With EV93, we obtain for FrKTiCl₆ (F4̄3m, cubic) a calculated electronic band gap of 2.42 eV.
Calculations on Mo₂SSeTe₂ (R3m, rhombohedral) (+2.4% biaxial strain in the (0001) plane, other dimensions held) with LDA (remark: doubtful: the gap is so narrow that the bands may be crossed or inverted) yield a calculated Eg^dir of 0.782 eV.